| formula | space group | system | method | remark | result |
|---|---|---|---|---|---|
| In<sub>2</sub>Al<sub>5</sub>As<sub>5</sub>Sb<sub>2</sub> | Cm | substitutional Pb on the In site (site 2 of 2), 1 out of 6 | r²SCAN+rVV10 | doubtful | net μ<sub>spin</sub> per cell 0.333 Bohr magnetons; maximum local spin moment 0.050 Bohr magnetons |
| ScCoC<sub>2</sub> | P4/nmm | (100) surface, 15.0 Å thin film | PBEsol | - | surface formation energy 2.46 J/m2 |
| HSbS2 | P-1 | neutral S vacancy (next to 1 H), 32-atom cell, from the pure elements | PET-OMat-S+D3(BJ) (machine-learned potential) | - | energy of formation 1.45 eV |
| K<sub>2</sub>Na<sub>3</sub>AuO<sub>4</sub> | C2/m | - | HSE06 | - | computed width of the largest electronic gap close to E<sub>F</sub> 3.226 eV; computed E<sub>gap</sub> (HOMO-LUMO) 3.226 eV |
| Sr<sub>2</sub>RhNi<sub>3</sub>Sb<sub>4</sub> | P-4m2 | neutral Ni-site vacancy (5-fold site), 30-site supercell, all Δμ = 0 relative to the elemental phases | PET-OMat-S (machine-learned potential) | - | energy of formation 0.51 eV |
| Au<sub>4</sub>Ag<sub>5</sub>In | - | (100) slab, ≈7-Å-thick layer with the outermost Ag substituted by Pt, indices in the ordered crystal's lattice basis | LDA | doubtful | average DOS within approximately ±0.2 eV of the Fermi level 0.281 states/eV per atom |
| Cs<sub>4</sub>KH<sub>5</sub> | - | (11-20) slab, ≈9-Å-thick layer with the outermost Cs substituted by Li, indices in the ordered crystal's lattice basis | HSEsol | - | E<sub>vac</sub> − E<sub>CBM</sub> 0.75 eV |
| Ca<sub>2</sub>TiIr<sub>3</sub> | P6<sub>3</sub>/mmc | substitutional Ta on the Ti site, 1 out of 6 | PBEsol | - | lattice parameter along the a axis 5.561 Å; c-axis length 7.977 Å; mean dopant-site bond length (CN = 6) 2.605 Å; relative change in volume per atom 0.520 % |
| moganite (silicon(IV) oxide) | C2/c | substitutional Yb on the Si site (site 2 of 2), 1 out of 12 | GAM | doubtful: it includes the strain energy of another functional's geometry | substitution energy 5.48 eV |
| Mo2S3Se | R3m | I substituting for Se (site 1 of 2), 1 in 6 | r2SCAN | doubtful: the moment doesn't fit the electron count, so bands are partly filled on this k-mesh | net μ<sub>spin</sub> per cell 0.621 Bohr magnetons; maximum local spin moment 0.111 Bohr magnetons |
| KMgAuSe<sub>2</sub> | P2/c | neutral Mg-on-Au antisite defect, 30-site supercell, all Δμ = 0 relative to the elemental phases | PBEsol | doubtful | energy of formation -0.56 eV |
| disodium peroxide (NaO) | Cmce | (110) surface, 4.3 Å thin film | N12-SX | - | E<sub>vac</sub> − E<sub>CBM</sub> 1.08 eV |
| Hf2InC | R3m | Nb substituting for Hf (site 1 of 2), 1 in 14 | MACE-MPA-0 (machine-learned potential) | - | substitution energy 0.54 eV |
| Ir<sub>4</sub>Ru | I4/m | - | PBEsol | - | average DOS within approximately ±0.4 eV of the Fermi level 0.898 states/eV per atom |
| In12Ga3Si2N13 | C2 | far pair | SCAN0 | doubtful: it includes the strain energy of another functional's geometry | pair interaction energy (negative = attractive) -0.724 eV |
| TaPt | P4/nmm | - | r2SCAN | - | average DOS within approximately ±0.4 eV of the Fermi level 0.458 states/eV per atom |